DFT results

compound  system  theory  remark  result
InGaZnO4 quenched into the amorphous state at 3 K ps⁻¹  O vacancy (charge +1; the missing O was bonded to 2 Ga and 1 Zn; nearest metals Ga at 1.8 Å, Zn at 2.0 Å, Ga at 2.6 Å, Ga at 3.0 Å and Zn at 3.5 Å)  LAK on r²SCAN geometries  not checked against measurements; a learned potential made the glass; this form is never the stable one in HSE06  standard deviation σ of the entire In, Ga and H hyperfine pattern in ESR 111.0 mT; standard deviation of the full EPR spectrum due to In, Ga and H hyperfine splittings excluding the largest-contributing nucleus 5.0 mT; participation ratio (PR) of the spin density as a fraction of a roughly 170-atom cell 0.031
a-SiO2 slab with 4.1 surface OH per nm²  reaction O-H* + TaCl5 → O-TaCl4* + HCl, 1.45 nm² cell  optB88-vdW//r²SCAN+rVV10  r2SCAN+rVV10 missed its lab check on barriers; a lower path may exist; one patch of a glass that a learned potential made; the saddle may be that of another motion; the slab has a lower form  activation barrier from the adsorbed state 0.70 eV; energy of the transition state with respect to the separated reactants -0.48 eV